compound  system  functional  remark  result
H elimination from adsorbed Rh(CH2CHCH2)(CO)2 to adsorbed Rh(CH2CCH2)(CO)2 on Si-terminated RhSi(011) (MnP-type, lattice axes b < a < c) carrying 20.2 Rh/nm²  cell cross-section 1.58 nm^2  rev-vdW-DF2  this method missed its lab check on clean surfaces' barriers; the surface itself rearranges  apparent activation energy relative to the gas-phase reactant -3.67 eV; coverage-induced shift of the transition-state energy from its clean-surface value, both relative to the gas phase -2.65 eV
Ruddlesden-Popper Sr5Ti4O13 with 1 La for Sr and 1 Na for Sr in 2 formula units  lowest arrangement found, stress-free, space group P1, the ideal Ruddlesden-Popper cell's axes a ≤ b, single domain at 0 K and fixed strain  PBEsol  the same calculation in r2SCAN+rVV10 missed its lab check; a very soft mode makes the permittivity uncertain along one axis; functionals disagree on whether it's polar; the cell is polar, so this may be a frozen ferroelectric's response; its symmetry isn't settled  mean static dielectric constant ε0 270; static k-value in the a direction 486; static dielectric tensor component εbb 295; static k value in the c direction 29.9
fourth transition state (TS4) of HF2⁻ attack on the Si-N bond of the silicon nitride model cluster SiF3-N(SiH3)2 in water  4 further explicit waters, etchant at 1 mol/L, associative path; at this point: Si-N breaks  ωB97M-V/SMD//B3LYP-D4  -  IAO atomic charge at the Si centre 2.09 e; IAO partial charge of the leaving nitrogen atom -1.17 e
monoclinic (P21/c) Hf0.5Zr0.5O2 with Ca on 3.12% of the cation sites, compensating vacancies on 1.56% of the O sites and uncompensated vacancies on 1.56% of the O sites  stress-free, one quasi-random Zr16Hf15CaO62 cell  HSE06  not checked against measurements  orientationally averaged static dielectric constant, clamped cell 18.1; tr(ε∞)/3 4.49; lowest principal static dielectric constant at constant strain 15.4; intermediate principal component of the static permittivity tensor (clamped) 18.7; largest principal static εr at constant strain 20.0